Simulation summary

Calculations on the (101) facet of Cl6 Po1 Rb2 (I4/m) (17.9 Å thin film) with GGA-PBEsol yield an electron affinity of 3.45 eV.
With HSE12s, we obtain for the (001) facet of Li4 O5 Se1 (C2/c) (3.9 Å thin film) an electron affinity of 1.72 eV.
Calculations on a 2D sheet of S2 Se4 Sn2 Zr1 (C2/m) (layer number N = 1) with HSE06+D3 yield an electron affinity of 5.37 eV.
With HSE, we obtain for the (010) surface of Ca2CoTeO6 (P21/c) (11.2 Å film) an electron affinity of 3.85 eV.
With MS1, we obtain for the (11-20) facet of ordered Mg₀.₂₅Zn₀.₇₅S₀.₇₅Se₀.₂₅ (P3m1) (9.7 Å thin film) an electron affinity of 3.19 eV.
Calculations on the (010) facet of Bi1 O4 Y1 (C2/c) (11.0 Å thin film) with GGA-PBEsol yield an electron affinity of 6.11 eV.
Calculations on the (110) surface of MoO2 (Fm-3m) (8.7 Å film) with r²SCAN yield an electron affinity of 3.41 eV.
With LDA, we obtain for a neutral S vacancy (next to 2 As) in a sheet of AsS2 (30-atom cell) (remark: doubtful) an electron affinity of 4.13 eV.
With r²SCAN, we obtain for the (010) facet of ordered In₀.₇₅Ga₀.₂₅P₀.₂₅As₀.₇₅ (Cm) (4.2 Å thin film) an electron affinity of 3.49 eV.
With GGA-PBEsol, we obtain for a (100) film of SrS3 (about 13 Å thick) an electron affinity of 3.98 eV.
With GGA-PBEsol, we obtain for the (100) facet of Ag1 F1 Pb1 Se1 (P4/nmm) (6.1 Å thin film) an electron affinity of 3.93 eV.
With HSE, we obtain for the (010) facet of wolframite-type gallium tantalate (5.6 Å thin film) (remark: doubtful: the cells may differ in a second way, such as a distortion that only some of them made, so their differences needn't come from the stated change) an electron affinity of 3.17 eV.